DFT results

Compound & Space group & Case & Functional & Remark & Specific surface energy [J m⁻²] \\
\hline
tetragonal TaNb8 intermetallic & I4/mmm & (100) slab, 4.9 Å film & LDA & doubtful: it includes the strain energy of another functional's geometry & 2.64 \\
monoclinic ScCuSSe(100) surface & C2/m & 12.4 Å film & PET-OMat-S (machine-learned potential) & - & 0.29 \\
orthorhombic PdAu intermetallic & Pmma & (100) slab, 11.7 Å film & MS1 & doubtful: it includes the strain energy of another functional's geometry & 1.14 \\
rhombohedral Mg2Cd2Se3Te(11-20) surface & R3m & 6.5 Å film & r²SCAN & - & 0.42 \\
orthorhombic Ti2VSi2Ge(010) surface & Cmmm & 8.6 Å film & PBEsol & - & 1.31 \\
hexagonal beryllium oxide (BeO) & P63/m & (0001) slab, 6.9 Å film & PET-OMAD-S (machine-learned potential) & - & 1.29 \\
RhSnTe & P21/c & (001) surface, 12.0 Å film & r2SCAN+rVV10 & - & 1.04 \\
Ti2Te & I4/mmm & (110) surface, 12.3 Å film & HISS & doubtful: it includes the strain energy of another functional's geometry & 1.09 \\